Simulation summary

DFT (r2SCAN) predicts that the rhodium indium antimonide Rh3In2Sb [Cmcm] has a ρλ along the worst axis of 33.0 ×10⁻¹⁶ Ω m².

DFT (r2SCAN) gives MnRu5 [P-62m] a shear modulus μ of 166 GPa, an elastic modulus of 414 GPa, a lateral contraction ratio ν of 0.25, a volumetric mass density of 11.6 g/cm3, a K of 273 GPa and a Ranganathan–Ostoja-Starzewski anisotropy index of 0.06.

DFT (r2SCAN) gives NbCoNiZn intermetallic [F-43m] a volume of 13.0 Å3/atom.

DFT (r2SCAN) gives Pt2RhIn intermetallic [I4/mmm] a width of the hyperbolic region of 0.00 eV and an average interband ε₂ between 800 and 2500 nm of 35.

DFT (r2SCAN) gives Ca3SiAs4 [Pnma] a zz component of the Si electric-field-gradient tensor in its principal axis system of -1.71 ×10²¹ V/m² and a silicon electric field gradient (EFG) asymmetry parameter of 0.34.

r²SCAN+U predicts that the manganese rhodium oxide MnRhO4 [Cmmm] has a PDOS(EF) of manganese 3d orbitals per eV per atom of Mn of 0.11, a PDOS(EF) of rhodium 4d orbitals per eV per atom of Rh of 0.77 and a PDOS(EF) of oxygen 2p orbitals per eV per atom of O of 0.22.

DFT (r2SCAN) gives LaCo2Al9 [P6/mmm] a bulk modulus B0 of 100 GPa.

DFT (r2SCAN) gives the tantalum molybdenum boride TaMoB3 [Cmcm] a free-carrier plasma energy without interband screening of 5.32 eV, a lowest bare plasma energy over all polarisations of 3.44 eV, a plasmonic FOM (−Re ε/Im ε) at 633 nm of 0.50, a solar-weighted absorptance of an optically thick sample of 33 %, a visible light transmittance of a 10 nm film of 20 % and a width of the hyperbolic region of 0.00 eV.